Simulation summary

Within DFT-PBEsol, MoVW₂C₄ (space group R3m) (remark: without LO-TO splitting) is found to have a highest zone-center phonon frequency of 709 cm⁻¹.

Within DFT-HSE06, HgSn₂Pb₂S₅ (space group Cm) is found to have a formation energy of -0.41 eV per atom.

Within DFT-HSE06, MgCN₂ (space group R3̄m) (+2% biaxial strain in the (11-20) plane, other dimensions held) is found to have a calculated band gap of 4.90 eV.

ScO₂ (space group C2/m) (+1.5% uniaxial strain along [100]) was studied in PET-OMat-S+D3(BJ) (machine-learned potential), where its lowest optical phonon at the zone centre (negative if imaginary) equals 193.3 cm⁻¹.

Au₂TiMg (space group P6₃/mmc) was studied in DFT-PBEsol, where its lowest optical phonon at the zone centre (negative if imaginary) equals 34.77 cm⁻¹.

Within DFT (LDA), AgNa₂Cl₃ (space group I4/mmm) is found to have a calculated band gap of 1.66 eV.

alpha-Bi2SeO5 (space group Aem2) was studied in RS-DDH, where its calculated smallest direct gap equals 4.537 eV.

Within PET-MAD-S 1.6+D3(BJ) (machine-learned potential), InAlP2 (space group P3m1) (+1.5% biaxial strain in the (0001) plane) is found to have a mean lattice thermal conductivity at 300 K of 37.74 W/(m K), a lattice thermal conductivity across the c axis at 300 K of 43.74 W/(m K), a lattice thermal conductivity along the c axis at 300 K of 25.74 W/(m K) and a mean lattice thermal conductivity at 300 K with a single isotope of each element of 37.88 W/(m K).

Within PET-OMAD-S (machine-learned potential), InZnPtMg (space group F4̄3m) is found to have a formation energy of -0.36 eV per atom.

Cd₃PbSe₃Te (space group Pmm2) (+3% biaxial strain in the (010) plane) was studied in r2SCAN+rVV10, where its energy relative to the unstrained cell equals 8.747 meV/atom and its mean in-plane stress, positive in tension equals 1.505 GPa.

Within DFT (LDA), CuZrP2 (space group P4/nmm) is found to have a volume of 14.4 Å³ per atom.

Within MACE-MPA-0 (machine-learned potential), CsCl₃ (space group R3̄m) is found to have a bulk modulus of 11 GPa.

Mg5SSeTe3 (space group R3m) was studied in MACE-MPA-0 (machine-learned potential), where its bulk modulus equals 44 GPa.

Within SevenNet-l3i5 (machine-learned potential), Sc2Pb (space group P63/mmc) is found to have a lowest optical phonon at the zone centre (negative if imaginary) of 33.57 cm⁻¹.

Within DFT-r2SCAN, PtIr₅ (space group Cmmm) (+1% biaxial strain in the (001) plane) is found to have a volume of 14.5 Å³ per atom.

ordered Zr₀.₅Ti₀.₅N (space group C2/m) was studied in DFT-PBEsol (remark: doubtful: it relaxed to a cell whose proportions differ from the given one's by over 8%), where its density of states within about 0.4 eV of the Fermi level equals 0.383 states/eV per atom and its highest zone-centre vibration of the computed cell equals 549.0 cm⁻¹.

Within r2SCAN+SOC, AlMn (space group Pm3̄m) is found to have a net magnetic moment of 1.66 μB per atom.

alpha-Sn (+3% biaxial strain in the (001) plane) was studied in PBEsol+D3(BJ), where its calculated band gap equals 0.00 eV. Experimentally, unstrained Sn (α, Fd-3m) has a band gap of 0.0 eV (0 K).

Within DFT-r2SCAN, In₂Rh (space group Cmc2₁) (+3% uniaxial strain along [001], other dimensions held) is found to have a mean distance to the nearest neighbour of 2.705 Å, a shortest distance from In to its first shell of neighbours of 2.694 Å and a longest distance from In to its first shell of neighbours of 2.756 Å.

Cu2HfSe3 (space group P21/m) was studied in DFT-r2SCAN (remark: doubtful), where its mean electron effective mass equals 0.86 electron masses.

Within DFT-r2SCAN, Sn₂CaS₃ (space group I4/mmm) is found to have a formation energy of -1.07 eV per atom.

Within Stillinger-Weber (force field), ordered ZnS₀.₅Se₀.₅ (space group C2) is found to have a volume of 21.5 Å³ per atom.

Within DFT-PBEsol, SnPbGe3Si3 (space group Pm) (+1.6% biaxial strain in the (001) plane, other dimensions held) is found to have a lowest optical phonon at the zone centre (negative if imaginary) of 39.71 cm⁻¹.

Within DFT-r2SCAN, HgCs₂Br₃Cl (space group Cm) (remark: without LO-TO splitting) is found to have a highest zone-center phonon frequency of 279 cm⁻¹.